Compound; Symmetry; Case; lab value; Functional; Remark; Result
HfMoN2; P-6m2; Zr substituting for Hf, 11.1% Zr; -; LDA; -; density of states within about 0.4 eV of the Fermi level 0.302 states/eV per atom
(11-20) rhombohedral SnGeSeTe surface; R3m, rhombohedral; 6.3-Å-thick slab; -; PBEsol; -; computed smallest direct gap 0.554 eV
trigonal K2Sn2CTe; P3m1, trigonal; -; -; PET-OMat-S (machine-learned potential); -; volume 29 Å³ per atom
(001) tetragonal Ru2Al3 surface; I4/mmm, tetragonal; 14.2-Å-thick slab; -; LDA; doubtful; density of states within about 0.2 eV of the Fermi level 0.205 states/eV per atom
orthorhombic titanium monosilicide (TiSi); Cmmm, orthorhombic; (010) surface plane, 8.3-Å-thick slab; -; PBE; -; density of states within about 0.2 eV of the Fermi level 0.830 states/eV per atom
orthorhombic WMoSi4; Cmmm, orthorhombic; -; -; PBE; -; density of states within about 0.2 eV of the Fermi level 0.084 states/eV per atom
rhombohedral Mg2In3GaO8; R-3m, rhombohedral; -; -; SevenNet-l3i5 (machine-learned potential); -; bulk modulus 137 GPa
body-centered cubic vanadium metal; -; neutral vacancy, 32-atom supercell; -; r2SCAN; -; density of states within about 0.4 eV of the Fermi level 1.411 states/eV per atom
(100) tetragonal Pb2SSe surface; P4/nmm, tetragonal; 8.6-Å-thick slab; -; PBE; -; electron affinity 3.4 eV
BeZn2S2Se; P3m1; (11-20) surface, 3.7 Å film; -; r2SCAN; -; electron affinity 2.8 eV
tetragonal ZrSn3O8; I-42m, tetragonal; -; -; PBE; doubtful: the cell and its end members may not have kept one structure; energy of mixing from SnO2 and ZrO2 in the P42/nmc structure -7.123 meV/atom
monoclinic Y3Sc2InN6; Pm, monoclinic; -; -; PBEsol; -; "lattice constant a 5.763 Å; lattice constant b 3.329 Å; lattice constant c 8.138 Å"
(10-10) beta-copper monochloride surface; -; 6.6-Å-thick slab; bulk CuCl (F-43m): band gap = 3.4 eV (0 K); PBE; -; computed band gap 1.2 eV
L12 NiPd3; -; -; -; r2SCAN; -; computed band gap 0.0 eV
(001) monoclinic TiGeSi surface; C2/c, monoclinic; 4.3-Å-thick slab; -; r2SCAN; -; surface energy 1.6 J/m²
(010) monoclinic InSn surface; C2/m, monoclinic; 4.9-Å-thick slab; -; optB88-vdW; -; work function 4.3 eV
(100) matlockite PbFCl surface; -; 10.2-Å-thick slab; -; PBE; -; surface energy 0.3 J/m²
HfZrSe4; P2/c; sheet, 2 layers; -; rev-vdW-DF2; -; computed smallest direct gap 0.374 eV
orthorhombic HfWO5; Pmc2_1, orthorhombic; neutral antisite W on the Hf sublattice, 28-site supercell, all Δμ = 0 relative to the elemental phases; -; PBEsol; -; formation energy 5.1 eV
(110) zinc-blende aluminium arsenide surface; F-43m, cubic; 6.0-Å-thick slab; bulk AlAs (F-43m): smallest direct gap = 3.13 eV; PBE; -; computed smallest direct gap 0.523 eV
orthorhombic TaIrO4; Pmn2_1, orthorhombic; Sb incorporated on the Ta sublattice, doped with 25% antimony; -; r2SCAN+D3(BJ); -; density of states within about 0.4 eV of the Fermi level 0.262 states/eV per atom
RbC8; P6/mmm; N substituting for C (site 2 of 2), 12.5% N; -; PBE; -; density of states within about 0.4 eV of the Fermi level 0.216 states/eV per atom
monoclinic sodium metaantimonite (NaSbO2); C2/c, monoclinic; (001) surface plane, 8.7-Å-thick slab; -; PBEsol; -; ionization potential 4.7 eV
GeBiSbTe4; -; sheet; -; PBEsol; doubtful; ionization potential 5.1 eV